Calculated properties

With r2SCAN+rVV10, we obtain for Sn-doped tetragonal ZrO2 (P42/nmc) with 6.25% of the cation sites substituted (clamped to the polar phase's (111) plane at -2% biaxial strain, in its own lowest orientation, one quasi-random Zr30Sn2O64 cell) an effective coordination number of Sn of 5.5, a mean bond length of Sn of 2.059 Å, an effective coordination number of Zr of 6.5, a mean bond length of Zr of 2.142 Å, an effective coordination number of O of 3.2 and a mean bond length of O of 2.137 Å.